Calculated properties

Calculations on Zr2InB2 (space group Cmmm) with GGA-PBEsol yield a density of electronic states g(E) within roughly 0.2 eV on either side of the Fermi level of 0.323 states/eV per atom, a G_H of 82.10 GPa, a modulus of elasticity (Hill average) of 200.6 GPa, a direction-averaged Drude plasma frequency of 4.144 eV, a (ρλ)_avg over directions of 16.36 10⁻¹⁶ Ω m² and a VRH Poisson's ratio of 0.222.

With r2SCAN+rVV10, we obtain for HgIn2SeTe3 (space group P1) (remark: doubtful: it includes the strain energy of another functional's geometry) a ΔE_f of -0.41 eV per atom.

With r²SCAN, we obtain for HgZn5S3Se3 (space group P3m1) a ΔE_f of -0.77 eV per atom.

Calculations on LaPdSn (space group P-62m) with r²SCAN yield a volume of 24.0 Å³ per atom.

With WC, we obtain for Zn3Ru (space group P63/mmc) a density of electronic states g(E) within roughly 0.2 eV on either side of the Fermi level of 0.417 states/eV per atom.

Calculations on B3P2Sb (space group Imm2) with PET-OMat-S (machine-learned potential) yield a volume of 13.6 Å³ per atom.

With HSE, we obtain for BaP (space group P-62m) (on the lattice of CaP) a computed bandgap of 0.63 eV.

With r²SCAN, we obtain for TiPtNiZn (space group I-4m2) a volume of 13.5 Å³ per atom.

With r²SCAN, we obtain for In3AlSe6 (space group R3) (-0.75% biaxial strain in the (0001) plane) a volume of 24.2 Å³ per atom.

Calculations on Rb2K3AgO2Te (space group Pmm2) ((100)-plane biaxial strain: +1%) with HSE yield a computed smallest valence-to-conduction band gap at the same k-point of 2.606 eV.

With PET-OMAD-S (machine-learned potential), we obtain for SrAg2GaZn (space group Imm2) (remark: doubtful: it relaxed to a cell whose proportions differ from the given one's by over 8%) a G_H of 14.04 GPa, a modulus of elasticity (Hill average) of 39.06 GPa, a VRH Poisson's ratio of 0.391, an isotropic aggregate V_P of 3.373 km/s, an aggregate shear-wave velocity V_S of 1.428 km/s and a θ_D from the mean sound velocity of 173.8 K.

Calculations on Ta3HfC4 (space group Pmmm) (on the lattice of Ta3TiC4) with HSE yield a density of electronic states g(E) within roughly 0.2 eV on either side of the Fermi level of 0.250 states/eV per atom.